Simulation summary

Crystal & System & Method & Remark & Result \\
\hline
oxygen vacancy with incorporated sulfur near the interface of amorphous SiO$_2$ on amorphous InGaZnO$_4$, model 2 & 2.3 Å deep in a-InGaZnO$_4$, measured from interface 1 & HISS & one site in one model; includes a wider rearrangement of the stack; the same calculation in HSE06 missed its lab check & ε(+2/0) − E$_{VBM}$, a-InGaZnO$_4$ 1.93 eV \\
an O vacancy with added 2 H near the interface of amorphous Al2O3 on amorphous InGaZnO4 & 2.5 Å into the amorphous InGaZnO4 from interface 2 & hybrid DFT (HSE06) & one site in one model; the glass itself may hold the carrier; the passivant doesn't stay bonded at the defect; includes a wider rearrangement of the stack; an unsure charge correction; this method missed its lab check & ε(+4/+2) − E$_{VBM}$, a-InGaZnO$_4$ 2.20 eV \\